[DFT (PBE)] Ge₃CSi₆ (space group Cm, no. 8) (remark: doubtful: the cell and its end members may not have kept one structure): ΔH_mix relative to Ge₂Si₃ (Cm) and C₂Si₃ (Cm) = 39.27 meV per atom
[DFT (PBEsol)] HfS2, sheet: electron affinity = 5.91 eV
[PBE+D4] β-GaS (space group P63/mmc), sheet, 2 layers: IP = 5.99 eV [observed: GaS (P63/mmc): ionisation energy 6.5 eV]
[DFT (PBE)] indium sulfide (space group P6₁, no. 169), Ga_In (5-fold site), 1/12 substitution (remark: doubtful: it includes the strain energy of another functional's geometry): ΔE_sub = -0.04 eV